DFT results

pyrite-type SiN₂, vanadium substitutional on Si, sublattice concentration 1/16; MACE-MPA-0 (machine-learned potential); substitution energy 1.06 eV
stannite-type copper cobalt tin selenide, Zn substitutional on Cu, sublattice concentration 1/8; r2SCAN meta-GGA; substitution energy -0.48 eV
YScAu2Ge2 [P3m1], Ni substituting for Au (7-fold site), 1 in 8; rev-vdW-DF2 (remark: doubtful: it includes the strain energy of another functional's geometry); substitution energy -0.26 eV
Ti₄Co₇Ge₆ [Im3̄m], vanadium substitutional on Ge, sublattice concentration 1/12; HSE06 hybrid DFT (remark: doubtful: it includes the strain energy of another functional's geometry); substitution energy 0.73 eV